HSE06+D3(BJ)//r2SCAN+rVV10 predicts that a single Ta adatom on Si(111), with one CH3 on each top Si atom (unreacted with the surface) (remark: the same calculation in r2SCAN+rVV10 missed its lab check; may include a change of the surface itself; rests on an intact structure that is metastable against reacting with the surface; a lower structure may have been missed) has a −E_ads, relative to the free atom (positive for stable adsorption) of 0.42 eV.